{"formula": "α-cristobalite SiO2(101) slab bearing 4.9 single silanols (≡Si-OH) per square nanometer of surface", "case": "band of the O-H stretch of weakly hydrogen-bonded OH bonded to Si (the lower in wavenumber of 2 such; one mode per cell) at the reacting site after the step O-Ru(C5H5)* + H2O + H2O → O-Ru(OH)* + CpH + H2O (earlier: RuCp2 binds at O-H and loses Cp as CpH), 1.6 nm² cell", "xc": "DFT (PBEsol)", "remark": "the product may have lower forms", "mean bond length ⟨r⟩ of the stretching bonds [angstrom]": 0.983}